First-principles data

Crystal & Space group & Case & Method & Nanoparticle formation energy ΔE$_{f}$ at a size of 5 nm, using slab models relaxed only with a machine-learned interatomic potential [eV per atom] \\
\hline
MnNb$_{2}$O$_{6}$ & Pbcn, No. 60 & - & r2SCAN, with faces that a learned potential relaxed and DFT didn't & -2.647 \\
CrO$_{2}$ & Pnma, No. 62 & - & r2SCAN+U, with faces that a learned potential relaxed and DFT didn't & -1.931 \\
TiCuIn & Cmcm, No. 63 & - & r2SCAN, with faces that a learned potential relaxed and DFT didn't & 0.046 \\
LuAlO$_{3}$ perovskite & - & - & r2SCAN, with faces that a learned potential relaxed and DFT didn't & -3.456 \\
Mn2O(BO3) & P21/c & - & r2SCAN+U, with faces that a learned potential relaxed and DFT didn't & -2.221 \\
CdIr$_{2}$O$_{6}$ & P$\bar{3}$1m, No. 162 & face: (0 0 1) & r2SCAN, with faces that a learned potential relaxed and DFT didn't & -0.781 \\
ordered AgIn$_{0.5}$Ga$_{0.5}$TeSe & C2, No. 5 & - & r2SCAN+rVV10, with faces that a learned potential relaxed and DFT didn't & -0.295 \\
Sr2MnAs2 & Cmc21 & face: (0 1 0) & r2SCAN+rVV10, with faces that a learned potential relaxed and DFT didn't & -0.972 \\
Zr$_{3}$Se & P4$_{2}$/n, No. 86 & face: (0 0 1) & r2SCAN, with faces that a learned potential relaxed and DFT didn't & -0.512 \\
Ta$_{7}$S$_{12}$ & Pnnm, No. 58 & - & r2SCAN+rVV10, with faces that a learned potential relaxed and DFT didn't & -1.077 \\
Ba$_{4}$VN$_{4}$ & P$\bar{1}$, No. 2 & - & r2SCAN, with faces that a learned potential relaxed and DFT didn't & -0.925 \\
Ca3InN3 & P63/m & - & r2SCAN, with faces that a learned potential relaxed and DFT didn't & -0.592 \\